monoclinic ScNbSi2 (P2/c) | DFT (r2SCAN) | states at the Fermi level per eV per atom of its element (Sc 3d): 0.48 | states at the Fermi level per eV per atom of its element (Nb 4d): 0.73 | states at the Fermi level per eV per atom of its element (Si 3p): 0.093
CaZrRuO6 (P-31c) | DFT (r2SCAN) | states at the Fermi level per eV per atom of its element (Ca 3d): 0.043 | states at the Fermi level per eV per atom of its element (Zr 4d): 0.061 | states at the Fermi level per eV per atom of its element (Ru 4d): 1.51 | states at the Fermi level per eV per atom of its element (O 2p): 0.41
tetragonal CaLa2MgRu (P4/mmm) | DFT (r2SCAN) | states at the Fermi level per eV per atom of its element (Ca 3d): 0.56 | states at the Fermi level per eV per atom of its element (La 5d): 0.79 | states at the Fermi level per eV per atom of its element (La 4f): 0.079 | states at the Fermi level per eV per atom of its element (Ru 4d): 0.41
trigonal Sc3P2Te (P-3m1) | DFT (r2SCAN) | states at the Fermi level per eV per atom of its element (Sc 3d): 0.44 | states at the Fermi level per eV per atom of its element (P 3p): 0.035 | states at the Fermi level per eV per atom of its element (Te 5s): 0.003 | states at the Fermi level per eV per atom of its element (Te 5p): 0.051
tetragonal Sr2AgGa3Al4 (P-4m2) | DFT (r2SCAN) | states at the Fermi level per eV per atom of its element (Sr 4d): 0.27 | states at the Fermi level per eV per atom of its element (Ag 4d): 0.061 | states at the Fermi level per eV per atom of its element (Ga 4s): 0.013 | states at the Fermi level per eV per atom of its element (Ga 4p): 0.20 | states at the Fermi level per eV per atom of its element (Al 3p): 0.22
Zr8Ta (I4/mmm) | DFT (r2SCAN) | states at the Fermi level per eV per atom of its element (Zr 4d): 1.23 | states at the Fermi level per eV per atom of its element (Ta 5d): 1.18
tetragonal Cu2AuAl (I4/mmm) | DFT (r2SCAN) | states at the Fermi level per eV per atom of its element (Cu 3d): 0.087 | states at the Fermi level per eV per atom of its element (Au 5d): 0.058 | states at the Fermi level per eV per atom of its element (Al 3p): 0.37
tetragonal Sc4MgHf (P4/mmm) | DFT (r2SCAN) | states at the Fermi level per eV per atom of its element (Sc 3d): 0.62 | states at the Fermi level per eV per atom of its element (Hf 5d): 0.90